First-principles data

When Li4GdBiO6 (C2) is calculated with DFT-r2SCAN, the volume per atom is 11.4 Å^3/atom.
When Mn6YAs4 (P-6m2) is calculated with DFT-r2SCAN, the volume per atom is 16.8 Å^3/atom.